Calculations on Pt3O8 (platinum oxide) (space group R-3) with r²SCAN (remark: without LO-TO splitting) yield a top optical phonon of 684 cm-1. With LDA, we obtain for Hf2TaMoS4Se4 (space group C2/m) (remark: not the ground state) a net moment of 0.00 μB/atom.